First-principles data

[r2SCAN+rVV10] C2H3CuO2 (P2_1/m, No. 11): magnetic moment = 0.00 μB/atom
[r2SCAN] Ba2Mg6Zn (C2/m, No. 12): zz component of the Ba electric-field-gradient tensor in its principal axis system = 4.86 ×10²¹ V/m², electric field gradient asymmetry η at the barium nucleus = 0.92, Ba quadrupolar coupling constant CQ (absolute value) = 27.7 MHz, highest ν_NQR(Ba) = 15.7 MHz, zz component of the Zn electric-field-gradient tensor in its principal axis system = -2.92 ×10²¹ V/m², electric field gradient asymmetry η at the zinc nucleus = 0.89